{"formula": "cubic GaAs", "case": "gallium vacancy, charge 0, spin 3/2, about C3v symmetry, nucleus: As with 4 Ga at 2.45 to 2.47 Å, 4.02 Å from the atom with the most spin, mean of 3 alike", "xc": "PBEsol on HSE06 geometries", "remark": "not a gapped ground state in this method; rough, as it's sensitive to the k-mesh", "quadrupole coupling constant e²qQ/h of ⁷⁵As [MHz]": 17.6}